DFT results

Q: What does HSE06 give for a sulfur-on-oxygen substitution (S_O) in TiCaO3 (space group R-3) (site fraction 1/24)?
A: The cell length a is 5.298 angstrom, the c is 15.26 angstrom, the mean separation between the doped site and its nearest neighbour (NN) is 2.279 angstrom and the relative variation of the volume per atom is 3.131 %.

Task: estimate the SevenNet-l3i5 (machine-learned potential) result for CuI2Br (space group P2_1/m).
Answer: shear modulus (VRH average) 5.23 GPa, Hill-averaged Young's modulus 13.92 GPa, isotropic Poisson ratio (VRH) 0.332, longitudinal sound velocity vl (polycrystalline) 2.083 km/s, transverse sound velocity vt of the polycrystalline aggregate 1.044 km/s and Debye temperature from elastic wave velocities 107.2 K

Q: What does HSE06+D3(BJ) give for Bi2Sb4Se4Te5 (space group Cm)?
A: The theoretical band gap is 0.3 eV.

Task: estimate the HSE06 result for Al substituting for Ga (6-fold site) in Ga2O3 (space group P63/mmc) (1 in 16).
Answer: theoretical maximum bandgap in the neighbourhood of the Fermi energy 3.973 eV and theoretical occupied-unoccupied gap 3.973 eV
Experiment gives undoped Ga2O3 (C2/m) a band gap of 4.9 eV (bulk).

Q: What does PBEsol give for a neutral titanium vacancy (V_Ti) (15-fold site) in SnTi3N (space group Cmcm) (30-atom cell, μi = μi(pure element))?
A: The E_f is 2.8 eV.

Task: estimate the r2SCAN result for a hafnium-on-lutetium substitution (Hf_Lu) in AlAuLu (space group P31m) (site fraction 1/9).
Answer: energy of substitution 0.8 eV

Task: estimate the r2SCAN result for RbNa2P (space group Pmmn).
Answer: atomic volume 30 A^3/atom

Task: estimate the PBEsol result for CoRuSc2(110) surface (space group P4/mmm) (slab thickness = 6.6 Å).
Answer: density of electronic states g(E) within roughly 0.2 eV on either side of the Fermi level 1.153 states/eV per atom